Computed values

PBE0-D3(BJ)//ωB97X-D3(BJ) run on gas-phase ligand exchange Rh(acac)(cod) + AlI3 → Rh(cod)I + Al(acac)I2, acac: acetylacetonate, cod: 1,5-cyclooctadiene (remark: not checked against measurements; a far lower saddle may exist) finished: transition-state enthalpy at 298 K (relative to the separated reactants, singlet path, step 2 of 2) = -139.8 kJ/mol
r2SCAN on r2SCAN+rVV10 geometries run on (0001) surface of AlN with three fluorine atoms for every four outermost aluminum atoms, C atom (bonded to 3 H and N; C-N 1.49 Å; one of 2 alike) of intact adsorbed Hf(NMe2)4, adsorbed at a surface density of 1.00 × 10¹⁴ per cm² (remark: the slab has an unscreened polarization field; partly dissociated, with a bond stretched by over 18%; a bond of the surface opens) finished: Bader charge of C (ground state) = 0.24 e, Bader charge of C (with the core hole, counting its charge) = -0.86 e, adsorbate's gain of Bader electrons with the core hole (which overstates the charge transfer) = 0.13, range of the initial-state C 1s shifts over the like atoms (highest less lowest) = 0.20 eV
rev-vdW-DF2 on r2SCAN+rVV10 geometries run on glassy MgSiO3, reaction Mg-O + H2 → Mg-H + H-O of one molecule with one Mg-O bond, site picked for a low product: 2.02 Å bond, attacked Mg coordinated by 5 O, leaving O coordinated by 1 Si and 2 Mg at 91°, 137° to the bond (remark: not checked against measurements; a learned potential made the glass; other bonds change too; the search is unsure in glasses with a metal; counted from a lower form of the glass) finished: energy of the molecule beside the bond before it reacts (relative to the free gas and the empty glass) = 0.06 eV
GGA-PBEsol run on cubic Al3Sc in Pm-3m, #221, randomly distributed substitutional Ti on Sc sites, defect-to-lattice-site ratio 12.0:100, corresponding to 48% of the scandium positions finished: typical distance from Ti to the nearest Ti = 4.00 Å, typical distance from Ti to the nearest Sc = 3.99 Å, typical distance from Ti to the nearest Al = 2.79 Å, typical distance from Sc to the nearest Sc = 3.98 Å, typical distance from Sc to the nearest Al = 2.83 Å, typical distance from Al to the nearest Al = 2.80 Å
HSE06 on r2SCAN geometries run on amorphous ternary oxide containing indium and gallium in a mole ratio of 1 to 1, O atom (bonded to 1 In and 2 Ga at 1.85 to 2.16 Å), quenched, defect-free, sample ID 8 (remark: such values missed their lab check; a learned potential made the glass; the sign means little, as η is near 1) finished: quadrupole coupling C_Q of ¹⁷O = 4.84 MHz
RPBE//rev-vdW-DF2 run on elementary step Al(CH3)2* → Al(CH3)* + CH3* on RuAl(110) with mixed Al/Ru termination (remark: no saddle, as the path falls straight to the products) finished: energy of the proposed path's top above the adsorbed reactant = 0.00 eV
HSE06 on r2SCAN geometries run on amorphous In-Ga-Zn oxide (In:Ga:Zn = 2:1:2), O atom (bonded to 2 In, 1 Ga and 1 Zn; 3.07 Å from the defect) at interstitial H (charge -1; as a hydroxyl; nearest metals In at 2.7 Å, Zn at 2.7 Å, Zn at 2.7 Å, Ga at 2.9 Å and Zn at 3.0 Å) (remark: such values missed their lab check; a learned potential made the glass; metals trap two of the electrons, and in HSE06 such forms are almost never as stable as charge +1; includes a lasting rearrangement of the glass; the sign means little, as η is near 1) finished: quadrupole coupling C_Q of ¹⁷O = -3.48 MHz
GGA-PBEsol run on amorphous SiO2 with 4.1 OH/nm², band of the O-H stretch of hydrogen-bonded OH bonded to Si (the 2nd highest in wavenumber of 3 such; one mode per cell) at the reacting site before the step O-H* + (O)2Hf(NEtMe)2* → (O)3Hf(NEtMe)* + HNEtMe (earlier: Hf(NEtMe)4 binds at O-H and loses NEtMe as HNEtMe, then the grafted group loses NEtMe as HNEtMe to another O-H), cell area 1.5 nm² (remark: not checked against measurements; one small patch, and a learned potential made the glass) finished: infrared intensity (per cell, field normal to the surface) = 24 km/mol
r²SCAN run on amorphous ternary oxide containing indium and gallium in a mole ratio of 3 to 1, Ga atom (bonded to 5 O at 1.90 to 2.07 Å), quenched, defect-free, sample ID 8 (remark: such values missed their lab check; a learned potential made the glass) finished: quadrupole coupling C_Q of ⁷¹Ga = -12.6 MHz, field-gradient asymmetry η = 0.62
r2SCAN+rVV10 run on glassy HfSiO4, reaction Hf-O + H2S → Hf-SH + H-O of one molecule with one Hf-O bond, for one representative 2.06 Å Hf–O bond, attacked Hf coordinated by 6 O, leaving O by 3 Hf, at 111° and 115° to the breaking bond (remark: a learned potential made the glass; other bonds change too) finished: zero-point correction to the energy of the molecule beside the bond before it reacts (relative to the free gas and the empty glass) = 0.13 eV
r2SCAN+rVV10//rev-vdW-DF2 run on Hf(CH3O)(MeCp)2(CH3) adsorbed on Si-terminated HfSi(210) (axes b < c < a) (remark: the same calculation in rev-vdW-DF2 missed its lab check) finished: adsorption energy (negative if bound) = -2.08 eV, formation energy (against Hf(s), CH4(g), H2O(g) and H2(g)) = 10.71 eV
GGA-PBEsol run on Mg at the Σ5 (310)[001] symmetric tilt grain boundary in fcc Rh, with 1.09 solute atoms per square nanometre (remark: the same calculation in r2SCAN missed its lab check) finished: segregation energy from its most stable site in bulk Rh (negative if bound) (most stable site) = -0.58 eV
PW6B95-D3(BJ)//ωB97X-D3(BJ) run on the reactant complex of the gas-phase abstraction Cu(P(CH3)3)(acac) + NH2 → Cu(P(CH2)(CH3)2)(acac) + NH3, doublet; acac: acetylacetonate (remark: not checked against measurements) finished: enthalpy at 298 K relative to the separated reactants = -109.5 kJ/mol
r²SCAN run on amorphous oxide with a metal composition of In:Ga:Zn = 4:1:1, O atom (bonded to 3 In and 1 Zn; 3.39 Å from the defect) at interstitial H (charge +1; as a hydroxyl; nearest metals In at 2.5 Å, In at 2.6 Å, In at 2.6 Å, In at 2.7 Å and Ga at 2.8 Å) (remark: not checked against measurements; a learned potential made the glass; without the cell's charged background, about 0.2 eV higher per unit of positive charge; with the core hole its sign may differ) finished: initial-state O 1s binding-energy shift (relative to its element's mean in the defect-free film) = 0.09 eV, initial-state O 1s binding-energy shift (relative to the same atom without the defect) = 0.14 eV
binary-encounter-Bethe (BEB) theory on G0W0 levels//ωB97X-D3(BJ) run on gaseous AlH2(CF3), name: dihydrido(trifluoromethyl)aluminium (remark: not checked against measurements) finished: electron energy at the peak of the ionization cross section = 93 eV
PBEsol on HSE06 geometries run on GaAs, defect pair of a Si dopant on a Ga site and an As-site vacancy, charge +1, spin 1/2, about Cs symmetry, nucleus: Ga with 4 As at 2.44 to 2.49 Å, 4.04 Å from the atom with the most spin, mean of 2 alike (remark: this charge is never the stable one) finished: net spin on the atom (in its Voronoi cell) = 0.027 electrons